Calculated properties

ZnK2O2 (space group Ibam, #72), gap: HSE06, wavelength: 589, thickness: 500; r²SCAN with independent particles and HSE06's gap, at long wavelengths; long-wave refractive index by independent particles: 1.73; long-wave birefringence by independent particles: 0.065